First-principles data

- SnSi₂ in Imma, no. 74, at 0.5 GPa: DFT (PBEsol) mean atomic volume 23.8 A^3/atom